Calculated properties

Within rVV10, alpha-tetrathiafulvalene (C6H4S4) (P21/c, no. 14) (P = 4 GPa) is found to have a softest optical mode frequency at q = 0 (negative if unstable) of 57.55 cm⁻¹.

RbKNaP (P63mc, no. 186) was studied in LDA, where its softest optical mode frequency at q = 0 (negative if unstable) equals 53.60 cm⁻¹.

NbPt2Ni (I4/mmm, no. 139) was studied in PET-OMat-S (machine-learned potential), where its softest optical mode frequency at q = 0 (negative if unstable) equals 110.1 cm⁻¹.

Within SevenNet-l3i5 (machine-learned potential), Ta2MoPd9 (P4/mmm, no. 123) is found to have a softest optical mode frequency at q = 0 (negative if unstable) of -43.93 cm⁻¹.

Within PBEsol, ordered AgIn0.5Ga0.5O2 (P-3m1, no. 164) is found to have a softest optical mode frequency at q = 0 (negative if unstable) of 28.27 cm⁻¹.

RuCoPt2Al6 (P3m1, no. 156) was studied in SevenNet-0 (machine-learned potential), where its softest optical mode frequency at q = 0 (negative if unstable) equals 48.33 cm⁻¹.

CaSc2TiP4 (P2/m) was studied in MACE-MPA-0 (machine-learned potential), where its softest optical mode frequency at q = 0 (negative if unstable) equals 106.8 cm⁻¹.

Within HSE06, ScAuAg (I4mm, no. 107) is found to have a softest optical mode frequency at q = 0 (negative if unstable) of 110.7 cm⁻¹.

ordered Sn0.5Ge0.1Si0.4 (Cm, no. 8) was studied in MACE-MPA-0 (machine-learned potential), where its softest optical mode frequency at q = 0 (negative if unstable) equals 43.04 cm⁻¹.

Ba4Cu2S5O (C2/m, no. 12) was studied in SevenNet-0 (machine-learned potential), where its softest optical mode frequency at q = 0 (negative if unstable) equals -156.9 cm⁻¹.

Within HSE06, Zr3SnN (Cmcm, no. 63) is found to have a softest optical mode frequency at q = 0 (negative if unstable) of 101.0 cm⁻¹.

Within MACE-MPA-0+D3(BJ) (machine-learned potential), Ga2Al3B3N8 (P-6m2, no. 187) is found to have a softest optical mode frequency at q = 0 (negative if unstable) of -74.93 cm⁻¹.

Zr4CrN5 (R-3m, no. 166) was studied in MACE-MPA-0 (machine-learned potential), where its softest optical mode frequency at q = 0 (negative if unstable) equals 87.27 cm⁻¹.

Within PET-MAD-S 1.6 (machine-learned potential), LiAgBa2Te2F2 (P-4m2) is found to have a softest optical mode frequency at q = 0 (negative if unstable) of 53.12 cm⁻¹.

Mn2Mg5Ga (Pbam, no. 55) was studied in PET-OMat-S (machine-learned potential), where its softest optical mode frequency at q = 0 (negative if unstable) equals 46.10 cm⁻¹.

Within rVV10, C18H8N4O2 (P21/c, no. 14) (P = 4 GPa) is found to have a softest optical mode frequency at q = 0 (negative if unstable) of 44.20 cm⁻¹.